Calculated properties

When Ba3MgPt2O9 (barium magnesium platinum oxide) (P6_3/mmc) (at a temperature of 300 K) is calculated with DFT-r2SCAN (remark: metallic, and in good metals electrons carry most of the heat; the lattice part leaves out scattering by electrons, so may be too high), the lattice thermal conductivity is 3.2 W m-1 K-1, the isotope-pure lattice thermal conductivity (LTC) is 3.3 W m-1 K-1, the lattice thermal conductivity at a crystallite size of 100 nm is 2.4 W m-1 K-1, the lattice thermal diffusivity is 1.3 mm²/s, the CV per unit volume is 2.45 MJ/(m³ K) and the anharmonic linewidth/frequency (heat-capacity-weighted, %) is 2.4.
We ran r²SCAN with spin–orbit coupling on electrons in ZnMoN2 (P63/mmc) (remark: The undoped crystal's own electrons and holes change the coefficient by 10 μV/K or more up to 10¹⁸ per cm³ at 600 K and up to 10¹⁹ at 900 K, and the second set's often at heavier doping and lower temperature too. Those values hang on the gap, and on giving electrons and holes the same relaxation time. r2SCAN usually makes a gap too narrow. HSE06 gives these bands a gap of 0.98 eV) and found that its S at carrier concentration 1e+18 cm⁻³ and T = 600 K is -358 uV/K, its S at carrier concentration 1e+19 cm⁻³ and T = 600 K is -453 uV/K, its S at carrier concentration 1e+20 cm⁻³ and T = 600 K is -268 uV/K and its S at carrier concentration 1e+21 cm⁻³ and T = 600 K is -106 uV/K.
We ran DFT-r2SCAN on KMgP (potassium magnesium phosphide) (P4/nmm) (at a temperature of 300 K) and found that its lattice thermal conductivity along the a axis within a single 100 nm grain is 4.4 W m-1 K-1, its intragrain lattice thermal conductivity along b for a grain size of 100 nm is 4.4 W m-1 K-1 and its lattice thermal conductivity along the c axis within a single 100 nm grain is 1.5 W m-1 K-1.
We ran DFT-r2SCAN on SrCrO4 (strontium chromium oxide) (I4_1/a) and found that its formation energy relative to the convex hull is 14 meV/atom, its atomization energy per atom is 5.31 eV/atom and its density is 4.08 g/cm^3. Experimentally, SrCrO4 (monoclinic, P21/c) has a density of 3.895 g/cm³ (288 K).
We ran DFT-r2SCAN on Na4SrSi3O9 (R32) and found that its no is 1.588 and its refractive index for light polarized along the c axis is 1.580.
When ordered Hf0.5Zr0.5SiO4 (I-4m2) (at a temperature of 300 K) is calculated with DFT-r2SCAN, the third-order force as a percentage of the second-order force for classical thermal displacements is 12, the percent 4-phonon contribution to τ⁻¹ of heat-carrying phonons is 3 and the percentage of lattice thermal conductivity from wave-like tunnelling is 2.
When Cu2MnAlSe4 (copper manganese aluminum selenide) (I-4) is calculated with DFT-r2SCAN, the averaged Cu self-IFC is 74 N/m, the averaged Mn self-IFC is 113 N/m, the averaged Al self-IFC is 154 N/m and the averaged Se self-IFC is 133 N/m.
When holes in Ba2TiSnO6 (Fm-3m) is calculated with r²SCAN with spin–orbit coupling, the S at carrier concentration 1e+18 cm⁻³ and T = 300 K is 739 uV/K, the S at carrier concentration 1e+19 cm⁻³ and T = 300 K is 541 uV/K, the S at carrier concentration 1e+20 cm⁻³ and T = 300 K is 345 uV/K and the S at carrier concentration 1e+21 cm⁻³ and T = 300 K is 158 uV/K.
We ran r²SCAN and r²SCAN+rVV10 on NbOCl3 (P-42_1m) and found that its ε_inf is 3.85, its ionic dielectric constant ε_ion is 3.09, its refractive index is 1.96, its birefringence is 0.086, its sub-bandgap reflectance is 0.106 and its αe is 13.3 Å³ per formula unit.
When NiGeSe3 (C2/m) (at a temperature of 600 K) is calculated with r²SCAN+rVV10, the frequency at which the normalised accumulated lattice thermal conductivity reaches 50% is 62 cm⁻¹ and the frequency at which the normalised accumulated lattice thermal conductivity reaches 90% is 119 cm⁻¹.
We ran DFT-r2SCAN on Zr2Ni2InBi intermetallic (I-42d) (at a temperature of 600 K) and found that its median free path ℓ of the phonons that carry heat is 29 nm, its median vg of heat-carrying phonons is 2.6 km/s and its median lifetime of the phonons responsible for heat conduction is 11 ps.
When holes in the valence band of FeGa3 intermetallic (P4_2/mnm) is calculated with r²SCAN with spin–orbit coupling (remark: The undoped crystal's own electrons and holes change the coefficient by 10 μV/K or more up to 10¹⁹ per cm³ at 600 K and up to 10²⁰ at 900 K, and the second set's often at heavier doping and lower temperature too. Those values, of which some even have their sign reversed, hang on the gap, and on giving electrons and holes the same relaxation time. HSE06 gives these bands a gap of 0.94 eV), the S at carrier concentration 1e+18 cm⁻³ and T = 600 K is 209 uV/K, the S at carrier concentration 1e+19 cm⁻³ and T = 600 K is 511 uV/K, the S at carrier concentration 1e+20 cm⁻³ and T = 600 K is 341 uV/K and the S at carrier concentration 1e+21 cm⁻³ and T = 600 K is 155 uV/K.
When FrY3F10 (francium yttrium fluoride) (Fm-3m) (at a temperature of 600 K) is calculated with DFT-r2SCAN, the median free path ℓ of the phonons that carry heat is 11 nm, the median vg of heat-carrying phonons is 2.1 km/s and the median lifetime of the phonons responsible for heat conduction is 6.3 ps.
We ran r²SCAN with spin–orbit coupling on n-type carriers in CaYCuS3 (calcium yttrium copper sulfide) (Cmcm) and found that its S at carrier concentration 1e+18 cm⁻³ and T = 900 K is -619 uV/K, its S at carrier concentration 1e+19 cm⁻³ and T = 900 K is -421 uV/K, its S at carrier concentration 1e+20 cm⁻³ and T = 900 K is -229 uV/K and its S at carrier concentration 1e+21 cm⁻³ and T = 900 K is -77 uV/K.
When Sr4RhNbO8 (strontium rhodium niobium oxide) (Cmmm) (at a temperature of 300 K) is calculated with DFT-r2SCAN, the frequency at which the normalised accumulated lattice thermal conductivity reaches 50% is 69 cm⁻¹ and the frequency at which the normalised accumulated lattice thermal conductivity reaches 90% is 408 cm⁻¹.
We ran DFT-r2SCAN on ZrMn6Sn6 intermetallic (P6/mmm) and found that its rms vibrational amplitude of zirconium along a single axis at T = 298 K is 0.090 angstrom, its rms vibrational amplitude of manganese along a single axis at T = 298 K is 0.087 angstrom and its rms vibrational amplitude of tin along a single axis at T = 298 K is 0.085 angstrom.
When AgTiF5 (silver titanium fluoride) (C2/c) is calculated with DFT-r2SCAN, the Ag-projected ⟨ωph⟩ is 81 cm⁻¹, the Ti-projected ⟨ωph⟩ is 350 cm⁻¹ and the F-projected ⟨ωph⟩ is 275 cm⁻¹.
We ran DFT-r2SCAN on Li2CuSb (lithium copper antimonide) (F-43m) (at a temperature of 300 K) and found that its lattice thermal conductivity is 3.9 W m-1 K-1, its isotope-pure lattice thermal conductivity (LTC) is 3.9 W m-1 K-1, its lattice thermal conductivity at a crystallite size of 100 nm is 3.3 W m-1 K-1, its lattice thermal diffusivity is 1.6 mm²/s, its CV per unit volume is 2.40 MJ/(m³ K) and its anharmonic linewidth/frequency (heat-capacity-weighted, %) is 3.1.
We ran r²SCAN+U on FeV(PO4)2F2 (P-1) (at a temperature of 600 K) and found that its median free path ℓ of the phonons that carry heat is 7.5 nm, its median vg of heat-carrying phonons is 3.4 km/s and its median lifetime of the phonons responsible for heat conduction is 2.2 ps.
When AlSe (aluminum selenide) (P6_3/mmc) (at a temperature of 600 K) is calculated with r²SCAN+rVV10, the lattice thermal conductivity κL in the a direction is 16 W m-1 K-1, the b-axis lattice thermal conductivity is 16 W m-1 K-1 and the lattice thermal conductivity along [001] is 0.97 W m-1 K-1.
When LaNiBi (F-43m) is calculated with DFT-r2SCAN, the rms vibrational amplitude of lanthanum along a single axis at T = 298 K is 0.081 angstrom, the rms vibrational amplitude of nickel along a single axis at T = 298 K is 0.120 angstrom and the rms vibrational amplitude of bismuth along a single axis at T = 298 K is 0.083 angstrom.
We ran DFT-r2SCAN on In4GeS3 (I4/mmm) (at a temperature of 300 K) and found that its frequency at which the normalised accumulated lattice thermal conductivity reaches 50% is 46 cm⁻¹ and its frequency at which the normalised accumulated lattice thermal conductivity reaches 90% is 129 cm⁻¹.
We ran DFT-r2SCAN on CuAl2-type Ta2Ni and found that its rms electron speed at EF is 0.34 ×10⁶ m/s, its N(EF) for both spins is 0.83 per eV per atom, its electron-phonon interaction constant λel-ph is 0.55, its λtr is 0.55, its phonon energy at 50% of the integrated transport EPC strength λtr is 14 meV and its energy below which phonons contribute half of the electrical resistivity at 77 K is 13 meV.
When Cs3OCl (Pnma) is calculated with r²SCAN+rVV10, the rms vibrational amplitude of cesium along a single axis at T = 298 K is 0.166 angstrom, the rms vibrational amplitude of oxygen along a single axis at T = 298 K is 0.178 angstrom and the rms vibrational amplitude of chlorine along a single axis at T = 298 K is 0.177 angstrom.